DFT results

With MACE-MPA-0 (machine-learned potential), we obtain for Hf3NbO8 [Cmmm] a ΔH_f of -3.37 eV per atom.
With mBEEF, we obtain for LaLu2TaO7 [Cmcm] (remark: doubtful: it includes the strain energy of another functional's geometry) a ΔH_f of -3.67 eV per atom.
Calculations on BaZrSn2O6 [P4mm] with PBEsol yield a ΔH_f of -2.41 eV per atom.
With r2SCAN, we obtain for InAg₃AuNi [P6̄m2] a ΔH_f of 0.04 eV per atom.
With PET-OMat-S (machine-learned potential), we obtain for ZrRe2Pd9 [P4/mmm] a ΔH_f of -0.07 eV per atom.
With PBEsol, we obtain for Gd3FeIn [Pm-3m] a ΔH_f of -0.14 eV per atom.
Calculations on PtRuLaSi₂ [P4/nmm] with BLYP (remark: doubtful: it includes the strain energy of another functional's geometry) yield a ΔH_f of -0.87 eV per atom.
Calculations on In4GeP2Te [I-42m] with HSE06 yield a ΔH_f of -0.24 eV per atom.
With vdW-DF3-opt2, we obtain for SnHgSeTe [R3m] (remark: doubtful: it includes the strain energy of another functional's geometry) a ΔH_f of -0.22 eV per atom.
With SevenNet-l3i5+D3(BJ) (machine-learned potential), we obtain for C10H8ClN3 [P-1] a ΔH_f of -0.09 eV per atom.
With LDA, we obtain for C₁₂H₄F₄Br₂O₂ [P1̄] (remark: doubtful: it includes the strain energy of another functional's geometry) a ΔH_f of -0.42 eV per atom.
Calculations on Pb7SnS6Se2 [C2/m] with rSCAN (remark: doubtful: it includes the strain energy of another functional's geometry) yield a ΔH_f of -0.65 eV per atom.